{"compound": "Mo(NH2)F6* → MoF6* + NH2* on the Mo/N-terminated β-Mo2N(001) surface", "method": "rev-vdW-DF2", "remark": "this method missed its lab check; the barrier may be too low, as DFT didn't follow the whole path", "activation energy (Ea) relative to the adsorbed reactant state [eV]": 0.40}